Co4Fe, (0001)-oriented film, slab thickness ca. 8 Å, Miller indices {111} in the underlying cubic lattice, Mn substitution at the outermost Co positions
functional: PBEsol+DMFT
calculated band gap: 0.00 eV

CoPd2K2S4 (110) surface (Fmmm), film thickness 10.5 Å
functional: r2SCAN
calculated band gap: 0.24 eV

ZnCoHfSc (110) surface (P4mm), film thickness 6.7 Å
functional: r2SCAN+rVV10
calculated band gap: 0.00 eV

Ag3SiTe4 (Pmn2_1)
functional: HSE06
calculated band gap: 0.00 eV